First-principles data

compound & method & remark & dielectric layer mass density [g/cm3] & insulator ε$_∞$ \\
\hline
4H-SiC with a Si$_{0.9}$Ga$_{0.1}$O$_{1.67}$N$_{0.19}$ overlayer & r2SCAN meta-GGA & a learned potential made the glass & 2.428 & 2.313 \\
InGaAs$_2$ with a Zr$_{0.6}$Mg$_{0.4}$O$_{1.37}$N$_{0.15}$ overlayer & r2SCAN meta-GGA & a learned potential made the glass; this method failed its lab check & 4.588 & 4.161 \\
GaN with a B$_{0.7}$Ca$_{0.3}$O$_{1.35}$ overlayer & r2SCAN meta-GGA & a learned potential made the glass & 2.065 & 2.259 \\
InAlAs$_2$ with a La$_2$Si$_2$O$_7$ overlayer & r2SCAN meta-GGA & a learned potential made the glass; this method failed its lab check & 4.480 & 3.163 \\
GaN with a Si$_{0.5}$Y$_{0.5}$O$_{1.27}$N$_{0.32}$ overlayer & r2SCAN meta-GGA & a learned potential made the glass & 3.876 & 3.309 \\
Ge with a Ga$_2$O$_3$ overlayer & r2SCAN meta-GGA & a learned potential made the glass; this method failed its lab check & 4.987 & 3.396 \\
4H-SiC with a B$_{0.6}$Tm$_{0.4}$O$_{1.5}$ overlayer & r2SCAN meta-GGA & a learned potential made the glass & 5.327 & 2.838 \\
GaN with a Ho$_{0.9}$Ga$_{0.1}$O$_{1.5}$ overlayer & r2SCAN meta-GGA & a learned potential made the glass & 8.226 & 3.767 \\
InAs with a B$_{0.8}$Mg$_{0.2}$O$_{1.4}$ overlayer & r2SCAN meta-GGA & a learned potential made the glass; this method failed its lab check & 1.877 & 2.125 \\
4H-SiC with a La$_{0.7}$B$_{0.3}$O$_{1.09}$N$_{0.27}$ overlayer & r2SCAN meta-GGA & a learned potential made the glass & 5.393 & 4.096 \\
GaN with a Si$_{0.7}$La$_{0.3}$O$_{1.85}$ overlayer & r2SCAN meta-GGA & a learned potential made the glass & 3.564 & 2.716 \\
amorphous Ta0.6B0.4O2.1 on 4H-SiC & r2SCAN meta-GGA & a learned potential made the glass & 4.971 & 3.131 \\